DFT results

With r²SCAN, we obtain for a K interstitial defect (Kᵢ) in theta-Al₂O₃ (at the energy minimum of the migration path) (remark: not checked against measurements) a defect relaxation volume in charge state +1 at EF = E_VBM of 19.0 Å^3 and a relaxation volume ΔV_rel of the +1 charge state, Fermi energy at the conduction band edge of 26.1 Å^3. Calculations on Au on Zn's site in zinc-blende ZnSe in F-43m (in its lowest form at each charge) with HSE (remark: not checked against measurements) yield a V_rel (q = 0) of 5.3 Å^3, a lower bound over defect orientations of the formation energy change per unit tensile biaxial strain in the (001) plane, defect charge 0 of -75 meV/%, a largest (most positive or least negative) strain derivative of the formation energy among defect orientations, (001) biaxial tension, q = 0 of 11 meV/%, a strain derivative of the defect formation energy for uniaxial stress along [110] (tensile strain positive), charge state 0, minimum over defect orientations of -38 meV/% and a highest slope of formation energy vs. tensile strain among defect orientations, uniaxial stress along [110], charge 0 of 6 meV/%. With HSE, we obtain for the Ga-Te pair (GaAs–TeAs) in As1 Ga1 (lowest formation energy configuration for each q) a V_rel (q = 0) of 17.8 Å^3, a lower bound over defect orientations of the formation energy change per unit tensile biaxial strain in the (001) plane, defect charge 0 of -100 meV/%, a largest (most positive or least negative) strain derivative of the formation energy among defect orientations, (001) biaxial tension, q = 0 of -75 meV/%, a strain derivative of the defect formation energy for uniaxial stress along [110] (tensile strain positive), charge state 0, minimum over defect orientations of -64 meV/% and a highest slope of formation energy vs. tensile strain among defect orientations, uniaxial stress along [110], charge 0 of -10 meV/%. With r²SCAN, we obtain for a Ge interstitial defect (Geᵢ) in wurtzite BeO (at the energy minimum of the migration path) (remark: a rival form or path lies close; not checked against measurements) a V_rel (q = 0) of 25.5 Å^3. Calculations on the C-Ca pair (CO–CaHf) in monoclinic HfO₂ (lowest formation energy configuration for each q) with HSE (remark: not checked against measurements) yield a V_rel (q = 0) of 9.8 Å^3. With r²SCAN, we obtain for Clᵢ migration in Si2 Zr1 in Cmcm, no. 63 (equilibrium site Cl in place of an ejected Si, saddle of highest energy on the (010) in-plane path, Cl with 2 nearest Zr and 8 nearest Si, host Si moved off lattice sites) (remark: rough, from a coarse k-mesh) a defect relaxation volume of 24.9 Å^3. Calculations on Al on Si's site near Si on Co's site in Co1 Si2 in Fm3̄m, no. 225 with r²SCAN yield a relaxation volume in a 192-site supercell of 10.2 Å^3, a minimum interatomic distance between the defect atom and Co of 2.33 angstrom and a Bader charge of the Al defect atom of 2.18 e. With HSE, we obtain for the Ti-vacancy pair (TiHf–VSi) in Hf1 O4 Si1 in I4₁/amd, no. 141 (lowest formation energy configuration for each q) (remark: not checked against measurements) a defect relaxation volume in charge state -3 at EF = E_VBM of 7.4 Å^3 and a relaxation volume ΔV_rel of the -3 charge state, Fermi energy at the conduction band edge of -4.5 Å^3.